Computed values

According to r2SCAN meta-GGA, cleavage through a sheet of interstitial H in the (111) plane of Si (Fd-3m) (3.9 H per nm² or 1 per 2 primitive cells of the plane, neutral cell, cut between atomic planes 2.36 Å apart) (remark: not checked against measurements) has a change in rigid work of separation per H atom relative to the pure crystal of -2.27 eV, a maximum traction under rigid separation of 12.9 GPa and a relative change in peak traction with respect to the pure crystal of -41.9 %.
According to RPBE on rescaled r2SCAN geometries, (100) cleavage with H occupying interstitial sites on the fracture plane in Mo (Im3̄m) (hydrogen sheet concentration 10.07/nm², equivalent to 1 in each primitive planar cell, neutral supercell, split at an interlayer distance of 1.58 Å) (remark: not checked against measurements; may be of another magnetic state) has a change in rigid work of separation per H atom relative to the pure crystal of -0.78 eV, an ideal cleavage strength (rigid separation, estimated at the opening where the r2SCAN stress peaks) of 30.1 GPa and a relative change in maximum cleavage stress with respect to the pristine crystal, estimated at the separation where the r²SCAN traction peaks of -18.8 %.